## inverse Heusler Fe2CoGe
PET-OMat-S (machine-learned potential) results
arithmetic mean of the Voigt and Reuss shear moduli: 84.34 GPa
E_Hill: 221.8 GPa
C11: 264.2 GPa
C12: 167.0 GPa
C44: 121.9 GPa
Poisson's ratio from the Hill-averaged bulk and shear moduli: 0.315

## K2LaBiSe4 (P2/m)
PBEsol results
arithmetic mean of the Voigt and Reuss shear moduli: 20.11 GPa
E_Hill: 50.66 GPa
highest zone-center phonon frequency of the computed cell: 167.6 cm-1
Poisson's ratio from the Hill-averaged bulk and shear moduli: 0.259
polycrystalline longitudinal sound velocity: 3.507 km/s
aggregate shear-wave velocity V_S: 1.999 km/s

## Be2AsN3 (Cmc21)
PBEsol results
arithmetic mean of the Voigt and Reuss shear moduli: 153.3 GPa
E_Hill: 365.6 GPa
Poisson's ratio from the Hill-averaged bulk and shear moduli: 0.192
polycrystalline longitudinal sound velocity: 9.651 km/s
aggregate shear-wave velocity V_S: 5.957 km/s
θ_D from the mean sound velocity: 953.2 K

## Zr3Re8Al (P3m1)
MACE-MPA-0 (machine-learned potential) results
arithmetic mean of the Voigt and Reuss shear moduli: 73.45 GPa
E_Hill: 201.5 GPa
C11: 377.5 GPa
C12: 216.9 GPa
C13: 196.9 GPa
C33: 382.6 GPa